{"compound": "Mo", "space_group": "Im-3m", "system": "Ti-C pair (Ti on Mo's site and interstitial C), 108-site supercell", "method": "PBEsol on rescaled r2SCAN geometries", "remark": "not checked against measurements; the interaction reaches far, so further shells and periodic images may matter", "binding energy (of the most stable configuration found, positive if they attract) [eV]": 0.272}
{"compound": "Ta (single atom) / free-standing pristine 1L InSe", "method": "HSE06+rVV10 on r2SCAN+rVV10 geometries", "remark": "the same calculation in r2SCAN+rVV10 missed its lab check; the atom pulls one of the sheet's from its place; a lower state that displaces an atom of the sheet isn't counted", "binding energy (at its deepest site, against the free atom, positive if bound) [eV]": 4.34}
{"compound": "Cu", "space_group": "Fm-3m", "system": "Mg-H pair (Mg on Cu's site and interstitial H), 108-site supercell", "method": "PBEsol on rescaled r2SCAN geometries", "remark": "not checked against measurements", "binding energy (of the most stable configuration found, positive if they attract) [eV]": 0.012}
{"compound": "Cu adatom on free-standing 1H-MoTe2 monolayer with a Mo monovacancy", "method": "HSE06+rVV10 on r2SCAN+rVV10 geometries", "remark": "the same calculation in r2SCAN+rVV10 missed its lab check", "binding energy (at its deepest site, against the free atom, positive if bound) [eV]": 4.32, "energy relative to an adatom on the pristine sheet (at its deepest site) [eV]": -2.83}
{"compound": "single Ca atom on suspended single-layer GaSe with one V_Se in the top face", "method": "HSE06+rVV10 on r2SCAN+rVV10 geometries", "remark": "the same calculation in r2SCAN+rVV10 missed its lab check; a lower state that displaces an atom of the sheet isn't counted", "binding energy (at its deepest site, against the free atom, positive if bound) [eV]": 2.79, "energy relative to an adatom on the pristine sheet (at its deepest site) [eV]": -1.30}
{"compound": "single Pt atom on suspended single-layer GaSe with one V_Se in the top face", "method": "rev-vdW-DF2 on r2SCAN+rVV10 geometries", "remark": "the same calculation in r2SCAN+rVV10 missed its lab check", "binding energy (at its deepest site, against the free atom, positive if bound) [eV]": 7.00}
{"compound": "one W atom on free-standing monolayer 1H-WS2 with a vacancy of one W and all its six S neighbours", "method": "RPBE on r2SCAN+rVV10 geometries", "remark": "the same calculation in r2SCAN+rVV10 missed its lab check; includes a lasting relaxation of the sheet; the empty opening is metastable", "binding energy (at its deepest site, against the free atom, positive if bound) [eV]": 8.39, "energy relative to the free atom (at the transition state for passing through) [eV]": -7.95, "energy relative to an adatom on the pristine sheet (at its deepest site) [eV]": -7.58, "energy relative to an adatom on the pristine sheet (at the transition state for passing through) [eV]": -7.14}
{"compound": "one Al atom on free-standing pristine monolayer 1H-WSe2, at 6% biaxial tension", "method": "HSE06+rVV10 on r2SCAN+rVV10 geometries", "remark": "the same calculation in r2SCAN+rVV10 missed its lab check", "binding energy (at its deepest site, against the free atom, positive if bound) [eV]": 3.31, "energy relative to the free atom (at the transition state for passing through) [eV]": -0.62}
{"compound": "one V atom on a substrate-free 1T-HfS2 single layer with an isolated S vacancy in the upper atomic plane of S", "method": "r2SCAN+rVV10", "remark": "this method missed its lab check", "binding energy (at its deepest site, against the free atom, positive if bound) [eV]": 3.68, "energy relative to the free atom (at the transition state for passing through) [eV]": -1.46, "energy relative to bulk V (at its deepest site) [eV]": 1.23, "energy relative to bulk V (at the transition state for passing through) [eV]": 3.45, "energy relative to an adatom on the pristine sheet (at its deepest site) [eV]": -0.37, "energy relative to an adatom on the pristine sheet (at the transition state for passing through) [eV]": 1.85}
{"compound": "Pb atom adsorbed on free-standing graphene containing a divacancy with 4 N-for-C substitutions around its edge", "method": "RPBE on r2SCAN+rVV10 geometries", "remark": "the same calculation in r2SCAN+rVV10 missed its lab check", "binding energy (at its deepest site, against the free atom, positive if bound) [eV]": 3.68, "energy relative to the free atom (at the transition state for passing through) [eV]": 1.00, "energy relative to an adatom on the pristine sheet (at its deepest site) [eV]": -3.71, "energy relative to an adatom on the pristine sheet (at the transition state for passing through) [eV]": 0.97}
{"compound": "isolated Ti adatom on free-standing 1H-phase monolayer MoS2 with one S vacancy in the top surface, strained biaxially by +6% (tensile)", "method": "RPBE on r2SCAN+rVV10 geometries", "remark": "the same calculation in r2SCAN+rVV10 missed its lab check", "binding energy (at its deepest site, against the free atom, positive if bound) [eV]": 5.37, "energy relative to the free atom (at the transition state for passing through) [eV]": -4.11, "energy relative to an adatom on the pristine sheet (at its deepest site) [eV]": -2.69, "energy relative to an adatom on the pristine sheet (at the transition state for passing through) [eV]": -1.43}
{"compound": "cubic Al", "space_group": "#225", "system": "Ti-F complex (substitutional Ti and off-center substitutional F on two Al sites), 108-site supercell, 3.61 Å apart, on lattice sites 4.88 Å apart, sharing 2 host neighbours, F beside 3 Al", "method": "PBEsol on rescaled r2SCAN geometries", "remark": "the same calculation in r2SCAN missed its lab check on indium's pairs in Cu and Ag; takes r2SCAN's k-mesh correction, which is too large for this functional; may include binding to the vacancy beside F; the interaction reaches far, so further shells and periodic images may matter; may not be converged with the k-mesh", "binding energy (positive if they attract) [eV]": 0.090}
{"compound": "Y single atom + V_S(top) in free-standing 1T-PtS2 monolayer", "method": "r2SCAN+rVV10", "remark": "this method missed its lab check", "binding energy (at its deepest site, against the free atom, positive if bound) [eV]": 6.82, "energy relative to the free atom (at the transition state for passing through) [eV]": -4.68, "energy relative to bulk Y (at its deepest site) [eV]": -2.48, "energy relative to bulk Y (at the transition state for passing through) [eV]": -0.34, "energy relative to an adatom on the pristine sheet (at its deepest site) [eV]": -1.98, "energy relative to an adatom on the pristine sheet (at the transition state for passing through) [eV]": 0.16}
{"compound": "one Na atom on free-standing pristine graphene, at 6% biaxial tension", "method": "HSE06+rVV10 on r2SCAN+rVV10 geometries", "remark": "the same calculation in r2SCAN+rVV10 missed its lab check", "binding energy (at its deepest site, against the free atom, positive if bound) [eV]": 1.36, "energy relative to the free atom (at the transition state for passing through) [eV]": 9.67}
{"compound": "1T-ZrS2 monolayer, free-standing, with adjacent upper-face and lower-face S vacancies at minimum separation and one K atom", "method": "r2SCAN+rVV10", "remark": "this method missed its lab check; includes a lasting relaxation of the sheet; the empty opening is metastable", "binding energy (at its deepest site, against the free atom, positive if bound) [eV]": 2.89, "energy relative to the free atom (at the transition state for passing through) [eV]": -0.42, "energy relative to bulk K (at its deepest site) [eV]": -1.97, "energy relative to bulk K (at the transition state for passing through) [eV]": 0.50, "energy relative to an adatom on the pristine sheet (at its deepest site) [eV]": 0.12, "energy relative to an adatom on the pristine sheet (at the transition state for passing through) [eV]": 2.59}
{"compound": "one Au atom on free-standing monolayer 1H-MoS2 with two S vacancies, one in each face and as close as they can be", "method": "RPBE on r2SCAN+rVV10 geometries", "remark": "the same calculation in r2SCAN+rVV10 missed its lab check", "binding energy (at its deepest site, against the free atom, positive if bound) [eV]": 1.78, "energy relative to the free atom (at the transition state for passing through) [eV]": 1.95, "energy relative to an adatom on the pristine sheet (at its deepest site) [eV]": -1.45, "energy relative to an adatom on the pristine sheet (at the transition state for passing through) [eV]": 2.28}
{"compound": "one Sb atom on free-standing graphene with a six-atom hole (one ring) whose 6 rim atoms are replaced by N", "method": "r2SCAN+rVV10", "remark": "this method missed its lab check", "binding energy (at its deepest site, against the free atom, positive if bound) [eV]": 3.77, "energy relative to bulk Sb (at its deepest site) [eV]": -0.98, "energy relative to an adatom on the pristine sheet (at its deepest site) [eV]": -3.60}
{"compound": "one Sb atom on free-standing monolayer h-BN with a divacancy", "method": "RPBE on r2SCAN+rVV10 geometries", "remark": "the same calculation in r2SCAN+rVV10 missed its lab check", "binding energy (at its deepest site, against the free atom, positive if bound) [eV]": 4.88, "energy relative to the free atom (at the transition state for passing through) [eV]": -3.34, "energy relative to an adatom on the pristine sheet (at its deepest site) [eV]": -5.00, "energy relative to an adatom on the pristine sheet (at the transition state for passing through) [eV]": -3.45}
{"compound": "In single atom on pristine 1T-phase SnS2 monolayer, free-standing", "method": "rev-vdW-DF2 on r2SCAN+rVV10 geometries", "remark": "the same calculation in r2SCAN+rVV10 missed its lab check", "binding energy (at its deepest site, against the free atom, positive if bound) [eV]": 2.43}
{"compound": "one H atom on free-standing monolayer h-BN with a four-atom hole (one N and its three neighbours) whose 6 rim atoms are replaced by O", "method": "rev-vdW-DF2 on r2SCAN+rVV10 geometries", "remark": "barely checked against measurements", "binding energy (at its deepest site, against the free atom, positive if bound) [eV]": 0.08, "energy relative to ½ H2 (at its deepest site) [eV]": 2.34, "energy relative to an adatom on the pristine sheet (at its deepest site) [eV]": -0.01}
{"compound": "single Fe atom on suspended single-layer InSe with one V_Se in the top face", "method": "r2SCAN+rVV10", "remark": "this method missed its lab check", "binding energy (at its deepest site, against the free atom, positive if bound) [eV]": 3.92, "energy relative to the free atom (at the transition state for passing through) [eV]": -1.90, "energy relative to bulk Fe (at its deepest site) [eV]": 0.97, "energy relative to bulk Fe (at the transition state for passing through) [eV]": 2.99, "energy relative to an adatom on the pristine sheet (at its deepest site) [eV]": -2.21, "energy relative to an adatom on the pristine sheet (at the transition state for passing through) [eV]": -0.19}
{"compound": "In adatom on free-standing 1H-WSe2 monolayer with a W monovacancy", "method": "r2SCAN+rVV10", "remark": "this method missed its lab check", "binding energy (at its deepest site, against the free atom, positive if bound) [eV]": 4.36, "energy relative to the free atom (at the transition state for passing through) [eV]": -2.51, "energy relative to bulk In (at its deepest site) [eV]": -1.71, "energy relative to bulk In (at the transition state for passing through) [eV]": 0.13, "energy relative to an adatom on the pristine sheet (at its deepest site) [eV]": -3.53, "energy relative to an adatom on the pristine sheet (at the transition state for passing through) [eV]": -1.69}
{"compound": "one Na atom on free-standing pristine monolayer 1T-SnS2", "method": "rev-vdW-DF2 on r2SCAN+rVV10 geometries", "remark": "the same calculation in r2SCAN+rVV10 missed its lab check", "binding energy (at its deepest site, against the free atom, positive if bound) [eV]": 2.29, "energy relative to the free atom (at the transition state for passing through) [eV]": 1.26}
{"compound": "one Sn atom on free-standing graphene with a divacancy whose 4 rim atoms are alternately substituted by N and O", "method": "rev-vdW-DF2 on r2SCAN+rVV10 geometries", "remark": "the same calculation in r2SCAN+rVV10 missed its lab check", "binding energy (at its deepest site, against the free atom, positive if bound) [eV]": 2.59, "energy relative to the free atom (at the transition state for passing through) [eV]": -0.35, "energy relative to an adatom on the pristine sheet (at its deepest site) [eV]": -2.12, "energy relative to an adatom on the pristine sheet (at the transition state for passing through) [eV]": 0.12}
{"compound": "1H-MoS2 monolayer, free-standing, with two side-by-side S vacancies in the upper S plane and one Cs atom", "method": "rev-vdW-DF2 on r2SCAN+rVV10 geometries", "remark": "the same calculation in r2SCAN+rVV10 missed its lab check", "binding energy (at its deepest site, against the free atom, positive if bound) [eV]": 2.95, "energy relative to the free atom (at the transition state for passing through) [eV]": 8.68, "energy relative to an adatom on the pristine sheet (at its deepest site) [eV]": -1.11, "energy relative to an adatom on the pristine sheet (at the transition state for passing through) [eV]": 10.53}
{"compound": "cubic Ir", "space_group": "#225", "system": "N-O pair, with N interstitial and O substituting off-center for Ir,, 108-site supercell, 5.10 Å apart, sharing no host neighbours, N beside 4 Ir, O beside 3 Ir", "method": "r2SCAN", "remark": "not checked against measurements; may include binding to the vacancy beside O; the interaction reaches far, so further shells and periodic images may matter", "binding energy (positive if they attract) [eV]": 0.240}
{"compound": "Li single atom on pristine 1T-phase SnS2 monolayer, free-standing", "method": "HSE06+rVV10 on r2SCAN+rVV10 geometries", "remark": "the same calculation in r2SCAN+rVV10 missed its lab check", "binding energy (at its deepest site, against the free atom, positive if bound) [eV]": 2.64, "energy relative to the free atom (at the transition state for passing through) [eV]": 0.28}
{"compound": "Sn single atom + V_S(top) in free-standing 1T-ZrS2 monolayer", "method": "r2SCAN+rVV10", "remark": "this method missed its lab check", "binding energy (at its deepest site, against the free atom, positive if bound) [eV]": 3.03, "energy relative to the free atom (at the transition state for passing through) [eV]": 0.45, "energy relative to bulk Sn (at its deepest site) [eV]": 0.36, "energy relative to bulk Sn (at the transition state for passing through) [eV]": 3.84, "energy relative to an adatom on the pristine sheet (at its deepest site) [eV]": -0.58, "energy relative to an adatom on the pristine sheet (at the transition state for passing through) [eV]": 2.90}
{"compound": "lone Ir adatom on a suspended h-BN sheet, one layer thick, with a tetravacancy of one N and its three neighbours, its 6 edge atoms each saturated with one H", "method": "r2SCAN+rVV10", "remark": "this method missed its lab check; a lower state that displaces an atom of the sheet isn't counted", "binding energy (at its deepest site, against the free atom, positive if bound) [eV]": 1.25, "energy relative to bulk Ir (at its deepest site) [eV]": 6.33, "energy relative to an adatom on the pristine sheet (at its deepest site) [eV]": -0.19}
{"compound": "Pd single atom + V_S(top) in free-standing 1T-PtS2 monolayer", "method": "rev-vdW-DF2 on r2SCAN+rVV10 geometries", "remark": "the same calculation in r2SCAN+rVV10 missed its lab check", "binding energy (at its deepest site, against the free atom, positive if bound) [eV]": 4.21, "energy relative to the free atom (at the transition state for passing through) [eV]": -0.67, "energy relative to an adatom on the pristine sheet (at its deepest site) [eV]": -1.76, "energy relative to an adatom on the pristine sheet (at the transition state for passing through) [eV]": 1.77}
{"compound": "one Cu atom on free-standing monolayer 1T-HfSe2 with one Se vacancy in the upper face", "method": "HSE06+rVV10 on r2SCAN+rVV10 geometries", "remark": "the same calculation in r2SCAN+rVV10 missed its lab check", "binding energy (at its deepest site, against the free atom, positive if bound) [eV]": 3.32, "energy relative to the free atom (at the transition state for passing through) [eV]": -2.17, "energy relative to an adatom on the pristine sheet (at its deepest site) [eV]": -0.89, "energy relative to an adatom on the pristine sheet (at the transition state for passing through) [eV]": 0.26}
{"compound": "lone molybdenum atom on a free-standing one-layer 1H-MoTe2 membrane with one vacant Te column (two Te atoms missing)", "method": "r2SCAN+rVV10", "remark": "this method missed its lab check", "binding energy (at its deepest site, against the free atom, positive if bound) [eV]": 4.34, "energy relative to bulk Mo (at its deepest site) [eV]": 1.65, "energy relative to an adatom on the pristine sheet (at its deepest site) [eV]": -3.30}